Task: estimate the r2SCAN meta-GGA result for Sr₂Pb₂Ti₃O₁₀ in Imm2, No. 44.
Answer: density 6.67 g/cm³ and cohesive energy 5.94 eV/atom

Q: What does r2SCAN meta-GGA give for Hf₃Ti₄Nb₉Ge₈C₁₂ in R3m, No. 160?
A: The density is 7.78 g/cm³, the energy above competing phases is 67 meV/atom, the cohesive energy is 6.71 eV/atom and the states at Fermi level is 0.37 per eV per atom.

Q: What does r²SCAN+rVV10 give for scandium oxide in C2/m, No. 12?
A: The density is 3.84 g/cm³ and the cohesive energy is 7.21 eV/atom.
Measurements on Sc2O3 (Ia-3) find a cohesive energy of 7.07 eV per atom (heats of formation). Measurements on Sc2O3 (cubic, Ia-3) find a density of 3.864 g/cm³ (298 K).

Task: estimate the r2SCAN meta-GGA result for anticotunnite lithium oxide.
Answer: density 2.19 g/cm³, energy above competing phases 89 meV/atom and cohesive energy 3.89 eV/atom
In experiments on Li2O (CaF2 type, Fm-3m), the density is 2.013 g/cm³. In experiments on Li2O (Fm-3m), the cohesive energy is 279 kcal/mol (298 K).

Q: What does r²SCAN+rVV10 give for ScInTe2 in R-3m?
A: The density is 5.72 g/cm³, the energy above competing phases is 21 meV/atom, the cohesive energy is 3.96 eV/atom and the states at Fermi level is 0.13 per eV per atom.

Task: estimate the r2SCAN meta-GGA result for CsZr₄N₅ in R3̄m, No. 166.
Answer: density 6.65 g/cm³, cohesive energy 6.36 eV/atom and states at Fermi level 0.20 per eV per atom

Q: What does r2SCAN meta-GGA give for Bi3RhNb11WO36 in P1?
A: The density is 6.18 g/cm³, the energy above competing phases is 47 meV/atom and the cohesive energy is 6.23 eV/atom.

Q: What does r2SCAN meta-GGA give for Zn₂Pt₃O₈ in P4₃32, No. 212?
A: The density is 9.18 g/cm³, the energy above competing phases is 79 meV/atom and the cohesive energy is 4.13 eV/atom.

Task: estimate the r2SCAN meta-GGA result for NaCu₄O₅ in I4/m, No. 87 (spin-paired calculation).
Answer: density 5.83 g/cm³, cohesive energy 3.86 eV/atom and states at Fermi level 0.536 per eV per atom

Q: What does r²SCAN+rVV10 give for InGeAsO₆ in P4₂nm, No. 102?
A: The density is 6.46 g/cm³, the energy above competing phases is 137 meV/atom and the cohesive energy is 4.61 eV/atom.

Q: What does r2SCAN meta-GGA give for Ba₁₂BiV₇O₃₂ in Cm, No. 8?
A: The density is 5.37 g/cm³, the energy above competing phases is 17 meV/atom and the cohesive energy is 5.88 eV/atom.

Task: estimate the r2SCAN meta-GGA result for germanium arsenide in C2/m, No. 12.
Answer: density 4.91 g/cm³, energy above competing phases -13 meV/atom and cohesive energy 3.44 eV/atom
Experimentally, GeAs (C2/m) has a density of 5.37 g/cm³ (SiAs type, directly measured density).

Task: estimate the r2SCAN meta-GGA result for Cu₂CdSiTe₄ in Pmn2₁, No. 31.
Answer: density 5.77 g/cm³, energy above competing phases 13 meV/atom and cohesive energy 3.05 eV/atom
In experiments on Cu2CdSiTe4 (tetragonal, I-42m), the density is 5.8811 g/cm³ (calculated from X-ray cell).

Task: estimate the r2SCAN meta-GGA result for CuCrTi₂S₆ in Cm, No. 8.
Answer: density 3.60 g/cm³, energy above competing phases 52 meV/atom and cohesive energy 4.65 eV/atom

Task: estimate the r2SCAN meta-GGA result for Ba12Lu22AgInO48 in P1.
Answer: density 8.58 g/cm³, energy above competing phases 59 meV/atom and cohesive energy 6.47 eV/atom

Task: estimate the r2SCAN meta-GGA result for ZrTaC₂ in R3̄m, No. 166.
Answer: density 10.26 g/cm³, energy above competing phases -18 meV/atom, cohesive energy 8.12 eV/atom and states at Fermi level 0.27 per eV per atom